{"compound": "Y3FeIn5", "space_group": "#189", "method": "HSE06", "remark": "not the ground state", "calculated E_gap [eV]": 0.00}
{"compound": "Ta3NbFe4Co4Ga4", "space_group": "#215", "system": "biaxially strained by +3% in the (111) plane", "method": "MVS", "calculated E_gap [eV]": 0.00}
{"compound": "NaIn3As2Se2", "space_group": "#115", "system": "at the lattice parameters of CuIn3As2Se2", "method": "SG4", "calculated E_gap [eV]": 0.61}
{"compound": "Ti6AgIn", "space_group": "#200", "system": "pressurized to 1.5 GPa", "method": "r2SCAN+SOC", "calculated E_gap [eV]": 0.00}
{"compound": "Zr3PtGa5", "space_group": "#189", "method": "SCAN+rVV10", "calculated E_gap [eV]": 0.00}
{"compound": "C8H18N4O6", "space_group": "P21/c", "system": "at 0.5 GPa", "method": "DD-PBE0", "calculated E_gap [eV]": 7.37}
{"compound": "BaMn3O4", "space_group": "Cmmm", "method": "HSE06", "calculated E_gap [eV]": 0.00}
{"compound": "BaTiAs2O8", "space_group": "C2/m", "method": "LDA", "calculated E_gap [eV]": 2.51}
{"compound": "C20H8S2", "space_group": "#14", "system": "pressurized to 6 GPa", "method": "DSH", "calculated E_gap [eV]": 3.12}
{"compound": "CuAuAl2Se4", "space_group": "#82", "method": "HSEsol", "calculated E_gap [eV]": 1.67}
{"compound": "InGaAs2", "space_group": "#166", "experiment": "Ga0.5In0.5As (alloy): band gap = 0.8 eV (polycrystal, 100 K, direct, n = 5e16 to 2.5e18 cm-3, photoconductivity)", "method": "OFR2", "calculated E_gap [eV]": 0.00}
{"compound": "Nb3GeN", "space_group": "#63", "system": "at the lattice parameters of V3GeN", "method": "HSE06", "calculated E_gap [eV]": 0.00}